Task: estimate the r2SCAN meta-GGA result for barium platinum gold antimonide (Ba3PtAu2Sb3) in R32 (in the unit cell of Ba3PtAu2As3) (remark: without LO-TO splitting).
Answer: top optical phonon 230 cm⁻¹